TaNbN2 in P-6m2
functional: DFT-LDA
density of states within about 0.4 eV of the Fermi level: 0.102 states/eV per atom

RuVO4 in P21/c, -2% biaxial strain in the (001) plane
functional: GGA-PBEsol
density of states within about 0.4 eV of the Fermi level: 0.829 states/eV per atom
energy relative to the unstrained cell: 11.57 meV/atom
mean in-plane stress, positive in tension: -9.980 GPa

B2 MnPt in Pm-3m
functional: DFT-LDA
density of states within about 0.4 eV of the Fermi level: 0.628 states/eV per atom
largest spin moment on one atom: 3.387 μB
experiment: MnPt (tetragonal, P4/mmm): ordered moment = 4.3 μB (for Mn, 290 K)

monoclinic WHfO4 in Pc, P = 7.5 GPa
functional: optB88-vdW
density of states within about 0.4 eV of the Fermi level: 0.317 states/eV per atom

WTi2VO8 in C222, +3.6% uniaxial strain along [010], other dimensions held
functional: GGA-PBE
density of states within about 0.4 eV of the Fermi level: 0.514 states/eV per atom
spin polarisation near the Fermi level: 58.54 %
largest spin moment on one atom: 1.808 μB

trigonal GaBiSe2Te in P3m1, P = 1 GPa
functional: r2SCAN+D3(BJ)
density of states within about 0.4 eV of the Fermi level: 0.178 states/eV per atom

trigonal GaCuO2 in P3m1, biaxial ε∥ = +0.5%, (0001) plane
functional: DFT-LDA
density of states within about 0.4 eV of the Fermi level: 0.414 states/eV per atom
largest spin moment on one atom: 0.000 μB

rhombohedral PtFe in R-3m, spin-unpolarized
functional: GGA-PBEsol
density of states within about 0.4 eV of the Fermi level: 1.875 states/eV per atom
energy relative to the ferromagnetic start: 493.5 meV per Fe atom